{"formula": "LaICl3", "sg": "P2_1/m, #11", "xc": "r2SCAN meta-GGA", "electronic permittivity by r2SCAN": 3.74}